Na3CeBiO5 (space group C2/m) was studied in DFT-r2SCAN, where its density ρ equals 5.65 g cm⁻³, its formation energy with respect to competing phases equals 35 meV per atom and its E_coh equals 4.54 eV/atom.